DFT results

With rev-vdW-DF2, we obtain for the reaction Al(N(CH3)2)(EtCp)* → Al(N(CH3)2)* + (EtCp)* on Al-terminated NiAl(100) (remark: this method missed its lab check; an adsorbate's ring lies on the surface, and has nearly left its metal; the barrier may be far too high, as the top wasn't joined to the reactant; no saddle, as the path falls straight to the products) a maximum energy along the proposed reaction path, relative to the adsorbed reactant of 0.80 eV.